Computed values

praseodymium(III) bromide [Cmcm] / B1WC / net magnetic moment μ: 0.50 μB per atom
Cu5Co7 [P3m1] / LDA / net magnetic moment μ: 0.88 μB per atom
MnFeIr2Co2In2 [P-4m2] / PBEsol / net magnetic moment μ: 1.15 μB per atom
FeCoNi3 [Imm2] / HSE03 / net magnetic moment μ: 1.44 μB per atom